Computed values

formula & space group & theory & electrons per atom (filled shells, Br 4p) & band centre from the valence band top (filled shells, Br 4p) [eV] \\
\hline
NaTlGaBr$_3$ & P2$_1$/m, #11 & r2SCAN+rVV10 & 5.4 & -3.03 \\